r²SCAN predicts that ordered Sn0.25Ge0.5Si0.25Te2 (P-4) (remark: doubtful: it relaxed to a cell whose proportions differ from the given one's by over 8%) has a formation energy of -0.08 eV per atom.